* LuOCl (space group R$\bar{3}$m): PBE density 6.07 g/cm³, energy above competing phases -78 meV/atom, cohesive energy 5.96 eV/atom
* UHfTe$_{3}$ (space group Cmcm): PBE density 9.03 g/cm³, energy above competing phases 95 meV/atom, cohesive energy 4.60 eV/atom, states at Fermi level 1.21 per eV per atom
* Na$_{3}$CaNi$_{4}$O$_{8}$ (space group C2/m): r2SCAN density 4.86 g/cm³, energy above competing phases 38 meV/atom, cohesive energy 4.48 eV/atom, states at Fermi level 0.07 per eV per atom
* GdRuGe (space group Pnma): r2SCAN density 9.67 g/cm³, energy above competing phases 18 meV/atom, cohesive energy 5.44 eV/atom, states at Fermi level 0.60 per eV per atom